First-principles data

ordered Mg0.75Zn0.25O (No. 65) | DFT-LDA | energy relative to the C2/m order with 42% unlike pairs: 0.737 meV/atom